DFT results

With r²SCAN+D3(BJ)-ATM, we obtain for Sr2Ag4Ga2SnSi (C2) a density of states within about 0.4 eV of the Fermi energy of 0.371 states/eV per atom.
With v2-sregTM, we obtain for PdTeSe4 (P2/m) a density of states within about 0.4 eV of the Fermi energy of 0.402 states/eV per atom.
With r²SCAN+rVV10, we obtain for W3TaSe4Te4 (Pmm2) a density of states within about 0.4 eV of the Fermi energy of 0.244 states/eV per atom.
Calculations on AuAg3 (Fmmm) with PBEsol yield a density of states within about 0.4 eV of the Fermi energy of 0.264 states/eV per atom.
Calculations on TiGe (Cmcm) with HSE06 yield a density of states within about 0.4 eV of the Fermi energy of 0.320 states/eV per atom and a frequency of the highest optical mode at Γ in the computed cell of 321.7 1/cm.
With r²SCAN, we obtain for VMo3 (Immm) a density of states within about 0.4 eV of the Fermi energy of 0.525 states/eV per atom.
With optB88-vdW, we obtain for Ir3Te8 (R-3) a density of states within about 0.4 eV of the Fermi energy of 0.360 states/eV per atom.
Calculations on Sc2Pd2Zn (C2/m) with AM05 yield a density of states within about 0.4 eV of the Fermi energy of 0.718 states/eV per atom.